DFT-r2SCAN run on tetragonal C4Cr4Mo2NbZr [I4mm], at 7.5 GPa finished: N(E) within ~0.4 eV of EF = 0.583 states/eV per atom
DFT-r2SCAN run on TiNbMn4 [P-3m1] finished: N(E) within ~0.4 eV of EF = 1.282 states/eV per atom